First-principles data

At the r²SCAN level, Mn on the Ni site at the (011) twin boundary in MnP-type NiSi (1.51 solute atoms per nm²) (remark: the functionals differ on the solute's moment) shows a magnetic moment at the Mn solute site of 1.51 μ_B.